Simulation summary

compound, space group, case, method, remark, CBM depth below vacuum [eV], experiment
Cd5S3Se2(100) surface, I-4m2, d_slab = 6.3 Å, DFT-LDA, -, 4.3, -
Cs2NaBr3, P-3m1, "(11-20) surface, 9.5 Å film", HSE06@PBE, -, 1.4, -
SrF2, -, "slab cut parallel to the (111) plane, about 10 Å thick, with hydrogen in place of the outermost fluorine", r2SCAN meta-GGA, -, 0.9, -
W4S3O5, -, "neutral S monovacancy (site 1 of 2) in a sheet, 36-atom supercell", r2SCAN meta-GGA, doubtful, 4.4, -
CaCdS2O8(010) surface, Amm2, d_slab = 3.5 Å, vdW-DF2, -, 4.4, -
thortveitite-type In2Ge2O7(110) surface, -, d_slab = 10.5 Å, DFT (PBEsol), -, 5.8, -
Sn2SSe3, Pm, "sheet, 1 layer", PBE+D3(BJ), doubtful, 5.3, -
Ba2CaF6, P-3m1, "(11-20) surface, 8.5 Å film", DFT (PBEsol), -, 0.8, -
alpha-SnO, -, "two-dimensional structure, 1-layer slab", r2SCAN+rVV10, -, 2.4, "SnO (P4/nmm): electron affinity = 3.8 eV (printed film about 4 nm thick, UPS)"
PbCl2, -, two-dimensional structure, HSE06 hybrid DFT, -, 3.9, -
zincite (ZnO), -, "(10-10) surface, d_slab = 5.7 Å", DFT (PBE), -, 4.5, "electron affinity = 4.6 eV (single crystal, (10-10) face, sputtered and annealed, extrapolated to time zero after annealing, ARUPS)"
hafnon (HfSiO4), -, "(110) surface, d_slab = 7.0 Å", PW91, -, 3.6, -